Calculated properties

Q: What does RPBE//rev-vdW-DF2 give for H loss from Si3H8* to give SiH3SiH2SiH2* and H* on the Si-terminated (10-12) facet of NbSi2 already carrying 13.7 Si adatoms per nm² (1.53 nm² of surface per periodic cell) (remark: the layer has a lower arrangement that the search missed; the reactant is unbound in this method, so this means little)?
A: The reaction barrier measured from the adsorbed reactant is 0.78 eV.

Task: estimate the DD-RSH-CAM result for Be substituting for Al in luzonite Ga3AlAs4 (P-43m, no. 215) (ordered phase of the alloy) (remark: this method missed its lab check).
Answer: q_max (stable charge states) 0.00 e and lowest stable charge state q -1 e

Task: estimate the rev-vdW-DF2 result for the reaction Al(CH3)2Cl* → Al(CH3)Cl* + CH3* on Al/Ir-terminated IrAl(110) precovered with 3.9 Al per nm² (1.02 nm² cell) (remark: this method missed its lab check on clean surfaces' barriers; it may split as it lands; the saddle is mainly another motion than the bond's breaking; further bonds break past the saddle).
Answer: reaction barrier measured from the adsorbed reactant 0.58 eV

Task: estimate the rev-vdW-DF2 result for the decomposition of CH3CH(CH3)OH* into CH3C(CH3)OH* and H* over Ru(0001) with MeCp preadsorbed at 1.9 × 10¹⁴ cm⁻² (1.59 nm² of surface per periodic cell) (remark: this method missed its lab check on clean surfaces' barriers).
Answer: reaction barrier measured from the adsorbed reactant 0.94 eV

Task: estimate the scalar-relativistic MP2 result for an isolated system of one neutral lanthanum atom and one neutral lead atom (head-on impact, CM-frame energies, lowest electronic state obtained) (remark: not checked against measurements).
Answer: turning-point distance for a collision energy of 300 eV 1.058 Å and turning-point distance for a collision energy of 3000 eV 0.583 Å

Q: What does G0W0@ωB97X-D3(BJ)//ωB97X-D3(BJ) give for gaseous RhCl(NH2) (name: amidochlororhodium) (remark: not checked against measurements; a ground state's spin is unsure)?
A: The BE of occupied level 13 (levels counted from the highest, degeneracies grouped) is 12.8 eV, the BE of occupied level 14 (levels counted from the highest, degeneracies grouped) is 14.9 eV, the BE of occupied level 15 (levels counted from the highest, degeneracies grouped) is 15.2 eV, the BE of occupied level 16 (levels counted from the highest, degeneracies grouped) is 17.2 eV, the BE of occupied level 17 (levels counted from the highest, degeneracies grouped) is 23.7 eV and the BE of occupied level 18 (levels counted from the highest, degeneracies grouped) is 27.0 eV.

Task: estimate the r2SCAN on HSE06 geometries result for Sc on Al's site next to a vacancy of N in wurtzite AlN (P63mc) (charge -1, spin 1, about Cs symmetry, nucleus: Al with 4 N at 1.86 to 1.93 Å, 3.05 Å from the atom with the most spin) (remark: the isotropic part lacks core polarization).
Answer: isotropic ²⁷Al HFCC -5.58 MHz and ²⁷Al anisotropic hyperfine constant b (A∥ = a + 2b) 1.28 MHz

Q: What does r2SCAN-D4/SMD//B3LYP-D4 give for the aqueous cleavage of the Si-N bond of SiF3-N(SiH3)2 (a cluster model of silicon nitride) by OH⁻ (2 further explicit waters, etchant at 1 mol/L, associative path) (remark: this method missed its lab check; no saddle was found, so a constrained structure stands in for it; in ωB97M-V/SMD it lies below a neighboring minimum, so is no barrier from that side)?
A: The relative Gibbs energy of TS1 (Si-O bond forming and H transfer, 25 °C, separated reactants taken as zero) is 30.2 kJ/mol.

Q: What does PBEsol on rescaled r2SCAN geometries give for Ar bound to a monovacancy in Al (Fm-3m, no. 225) (12 Al neighboring Ar, counting the cost of forming the vacancy, relative to gas-phase Ar) (remark: not checked against measurements)?
A: The solution energy without ZPE correction is 4.65 eV and the heat of solution with the ZPE correction calculated in r2SCAN is 4.68 eV.

Task: estimate the PBE0-D3(BJ)//ωB97X-D3(BJ) result for the gas-phase ion-pair formation e⁻ + YCp2H → YCp2⁺ + H⁻ + e⁻ (remark: not checked against measurements).
Answer: minimum energy thermochemically required for the reaction at 0 K 7.18 eV

Task: estimate the r²SCAN result for CoSi (P213) (B20 structure, in tension along [100], other stresses relaxed).
Answer: energy relative to the unstrained structure at 15% tensile strain 141.0 meV atom⁻¹, energy relative to the unstrained structure at 17.5% tensile strain 176.1 meV atom⁻¹, energy relative to the unstrained structure at 20% tensile strain 212.1 meV atom⁻¹, energy relative to the unstrained structure at 22.5% tensile strain 248.7 meV atom⁻¹, energy relative to the unstrained structure at 25% tensile strain 285.4 meV atom⁻¹ and energy relative to the unstrained structure at 27.5% tensile strain 321.6 meV atom⁻¹

Task: estimate the rev-vdW-DF2 result for an ordered monolayer of the amine C8H19N (R-NH2 → RNH2*, R = octyl) on Au(111) (clean surface) (surface density 5.49 molecules per nm², 2 in each cell) (remark: this kind of calculation missed its lab check; such changes were mostly too negative; without the herringbone reconstruction; not every molecule is bonded to the surface).
Answer: coating-induced work function change -2.13 eV

Q: What does rev-vdW-DF2 give for SiBrN(CH3)2(ads) → N(CH3)2(ads) + SiBr(ads) on C49-TiSi2(021) (Si termination, a < c < b) (remark: not checked against measurements)?
A: The reaction energy relative to isolated adsorbed species, without coadsorbate interactions is -0.42 eV.

Q: What does DD-r2SCAN + one-dimensional multiphonon theory with HSE06 coupling give for a defect pair of P substituting for Si and a N vacancy in β-Si3N4 (P63/m, no. 176) (N site type: 3 × Si at mean 1.74 Å, spin polarization 0 μB at q = +2 and 1 μB at q = +1) (remark: one charge is never the lowest (negative U); one vibration describes it poorly; such values missed their lab check badly, and real capture can be far faster)?
A: The σp(T = 300 K) for direct multiphonon capture of a hole at a defect of charge +1 is 8.8e-20 cm².

Q: What does r2SCAN on r2SCAN+rVV10 geometries give for a Cl atom (in CH3AlCl; bonded to Al, and to Zr of the surface) of the adsorbed product of the step O-H* + AlMe2Cl → O-AlMeCl* + CH4 on (-111)-oriented monoclinic ZrO2 after surface hydroxylation (4.5 × 10¹⁴ OH/cm² in bridging sites) (surface coverage 0.75 nm⁻²) (remark: the product may have lower forms)?
A: The Cl Bader charge (ground state) is -0.80 e, the net Bader charge of the core-ionized chlorine atom, core-hole charge included is -0.01 e and the Bader electrons gained by the adsorbate upon core-hole creation (overestimates the charge transfer) is 0.18.

Q: What does r2SCAN ΔSCF give for a metal with a share of the trapped electrons at an O vacancy holding one H (charge -1; with two electrons trapped on metals) in amorphous In-Ga-Zn oxide (In:Ga:Zn = 1:3:6) (remark: not checked against measurements; a learned potential made the glass; most sites may ionize in a larger cell; some sites aren't minima in HSE06; some sites include a lasting rearrangement of the glass; most sites are probably less stable than at charge +1)?
A: The 1-sigma scatter of the In 3d core-electron binding energy shift (ΔCEBE) across 8 sites where the atom concerned is indium is 0.30 eV.

Q: What does RPBE ΔSCF on r2SCAN+rVV10 geometries give for a Cl atom (bonded to 3 Mo of the surface) of reacted WCl5 (split into Cl4W (on Mo and O) and Cl (on Mo)) on Mo(110)-(2×1) with 0.5 ML of O in threefold hollow sites (surface coverage 0.89 nm⁻²) (remark: its lab check passed, but had no case like this; other products may be lower)?
A: The binding energy of the Cl 2p3/2 photoemission line (zero at the Fermi level, calibrated using one measured line) is 198.94 eV.

Q: What does transition-state theory on rev-vdW-DF2//r2SCAN+rVV10 give for the reaction S-H* + TiCl4 → S-TiCl3* + HCl (first ligand exchange) on zinc-blende ZnS(110) with 1 ML H2S relative to surface Zn, 1/3 ML of it dissociated into SH and H (cell cross-section 1.22 nm² parallel to the surface) (remark: r2SCAN+rVV10 missed its lab check on barriers; the reference surface relaxed to a lower form)?
A: The log10 of the rate constant in s⁻¹ from the adsorbed state at 300 °C is 6.5 and the log10 of the rate constant in s⁻¹ from the adsorbed state at 400 °C is 7.4.

Q: What does PBEsol (partly with r2SCAN force constants) + T-matrix and Boltzmann transport give for P on O's site in rutile SnO2 (P42/mnm) (charge +3, P relaxed off the site, like an interstitial beside a vacancy, no free-carrier scattering, 1e20 defects/cm³) (remark: the same calculation in r2SCAN missed its lab check on dopants that give free carriers; the defect's scattering is probably a little low)?
A: The average rate of phonon scattering by defects at 1.5 THz is 74 ns⁻¹, the average rate of phonon scattering by defects at 2 THz is 200 ns⁻¹, the average rate of phonon scattering by defects at 3 THz is 160 ns⁻¹, the average rate of phonon scattering by defects at 4 THz is 200 ns⁻¹, the average rate of phonon scattering by defects at 6 THz is 170 ns⁻¹ and the average rate of phonon scattering by defects at 8 THz is 190 ns⁻¹.

Q: What does rev-vdW-DF2 give for the band of the C-H stretch of CH bonded to two C and Ir (the higher in wavenumber of 2 such; 4 modes per cell) at the reacting site after the step RuCp2 → Ru(C5H5)* + C5H5* on bare (111)-oriented Ir (cell covering 1.0 square nanometres) (remark: such values missed their lab check in r2SCAN+rVV10; the product may have lower forms)?
A: The intensity-weighted mean harmonic frequency is 3095 cm-1.

Q: What does scalar-relativistic r2SCAN give for an isolated system of one neutral tantalum atom and one neutral lead atom (lowest state found, E_int/Vnn, with Vnn the nuclear repulsion energy) (remark: not checked against measurements)?
A: The interatomic screening function at 1 Å separation is 0.00398 and the interatomic screening function at 1.1 Å separation is 0.00281.

Task: estimate the r²SCAN result for an O atom (bonded to 1 In, 2 Ga and 1 Zn; 3.02 Å from the defect) at interstitial H (charge +1; as a hydroxyl; nearest metals Zn at 2.5 Å, Zn at 2.5 Å, In at 2.6 Å, In at 2.7 Å and In at 2.8 Å) in amorphous InGaZnO_x (In/Ga/Zn molar ratio 1/3/2) (remark: not checked against measurements; a learned potential made the glass; without the cell's charged background, about 0.2 eV higher per unit of positive charge; with the core hole its sign may differ).
Answer: initial-state O 1s core-level shift (CLS) from the mean O binding energy in the defect-free film 0.29 eV and initial-state O 1s core-level binding energy shift relative to the same atom in the defect-free structure 0.14 eV

Task: estimate the PBE0-D3(BJ)//ωB97X-D3(BJ) result for the reactant complex of the gas-phase protolysis Rh(acac)(cod) + H2O2 → Rh(OOH)(cod) + Hacac (singlet; Hacac: acetylacetone (enol), acac: acetylacetonate, cod: 1,5-cyclooctadiene) (remark: not checked against measurements).
Answer: H(298 K) − ΣH(free reactants, 298 K) -31.0 kJ/mol

Q: What does RPBE ΔSCF on r2SCAN+rVV10 geometries give for a C atom (bonded to 2 H, C and S) of intact adsorbed BuSH on clean c-TaN(100) with a distorted structure (surface coverage 0.65 nm⁻²) (remark: not checked against measurements; the thin slab distorts; the surface is metastable, as it has a lower form; the slab is probably too thin, so it may be 0.4 eV off)?
A: The core-level C 1s binding-energy shift (relative to C bonded to 2 H, C and S in gaseous BuSH, after adding the adsorbate-free surface's work function) is -1.90 eV.

Q: What does ωB97M-V/SMD//B3LYP-D4 give for the third transition state for Si–O bond cleavage in SiF3-OSi(OH)3 (SiO2 cluster model) by HF in water (6 further explicit waters, etchant at 1 mol/L, associative path; at this point: H transfer)?
A: The Wiberg bond order (WBO) of the silicon–oxygen bond to the leaving group is 0.43, the net atomic charge of the silicon centre from intrinsic atomic orbitals is 1.99 e and the IAO partial charge of the leaving oxygen atom is -0.92 e.

Task: estimate the PBEsol ΔSCF on r2SCAN+rVV10 geometries result for an O atom (in HO2; bonded to O, and to Ti of the surface) of reacted O3 (split into HO2 (with H from the slab, on Ti) and O (on Ti)) on (111) face of TiN with NH filling all positions of the missing next nitrogen layer (surface coverage 1.08 nm⁻²) (remark: not checked against measurements; an idealized termination; other products may be lower).
Answer: core-level O 1s binding-energy shift (relative to O bonded to 2 O in gaseous O3, after adding the adsorbate-free surface's work function) -13.72 eV

Q: What does r²SCAN give for a Zn atom (bonded to 4 O; 2.50 Å from the defect) at interstitial H (charge -1; as a hydroxyl; nearest metals Zn at 2.5 Å, Zn at 2.5 Å, In at 2.7 Å, In at 2.9 Å and Zn at 3.0 Å) in amorphous ternary oxide containing indium and zinc in a mole ratio of 1 to 2 (remark: such values missed their lab check; a learned potential made the glass; it may ionize in a larger cell; metals trap two of the electrons, and in HSE06 such forms are almost never as stable as charge +1; includes a lasting rearrangement of the glass)?
A: The ⁶⁷Zn quadrupolar coupling constant C_Q is 18.0 MHz and the asymmetry parameter η of the electric field gradient tensor is 0.38.

Q: What does DD-PBE0 on HSE06 geometries give for a defect pair of In substituting for Ga and Mg substituting for Ga in monoclinic Ga2O3 (charge +1, spin 1, on the Ga site with 6 O at a mean 2.00 Å and the Ga site with 6 O at a mean 2.00 Å, about C1 symmetry, nucleus: Ga with 6 O at 1.93 to 2.10 Å, 4.93 Å from the atom with the most spin)?
A: The ⁶⁹Ga quadrupole coupling constant is 20.2 MHz and the site spin magnetisation (Voronoi-cell integration) is -0.006 electrons.

Q: What does DD-RSH-CAM give for Cr on Al's site in Al2SbAs (P-4m2) (an ordered alloy) (remark: spin-orbit coupling matters here, and is left out; less sure for a partly filled d or f shell; this method missed its lab check)?
A: The acceptor ionization energy (0/-) is 0.74 eV and the transition level ε(0/-) measured down from the CBM is 0.69 eV.

Task: estimate the r²SCAN result for Ga_Al defect near the interface between amorphous Al2O3 and the amorphous In3GaZn2O8 beneath it (2.3 Å into the amorphous Al2O3 from interface 2, at a site bonded to 4 O, Fermi level at the VBM of amorphous In3GaZn2O8, against α-Ga and fcc Al) (remark: one site in one model; not checked against measurements).
Answer: ΔHf (q = 0) 3.10 eV

Task: estimate the r2SCAN on HSE06 geometries result for a defect pair of Y substituting for Al and an Al vacancy in alpha-Al2O3 (charge 0, spin 1/2, about C1 symmetry, nucleus: O with 3 Al at 1.87 to 1.98 Å, with the most spin) (remark: a lower, rearranged state exists; in a test radical the isotropic part was over 25% off the all-electron value).
Answer: isotropic hyperfine parameter a for ¹⁷O -94.7 MHz and ¹⁷O dipolar hyperfine coupling T (A∥ = a_iso + 2T) -112 MHz

Task: estimate the HSE06 on r2SCAN+rVV10 geometries result for the SeMoS/SMoSe bilayer of Janus MoSSe in the AbA BcB configuration (-4% equibiaxial strain, bottom-up stacking notation, uppercase anions) (remark: not checked against measurements).
Answer: VB edge position at Γ relative to E_vac on the upper side -5.403 eV, fraction of the VBM state localized on layer 1 from the bottom 48 %, fraction of the VBM state localized on layer 2 from the bottom 52 %, EC − E_vac,top at 0.53 of the Γ→K path -3.595 eV, fraction of the CBM state localized on layer 1 from the bottom 58 % and fraction of the CBM state localized on layer 2 from the bottom 42 %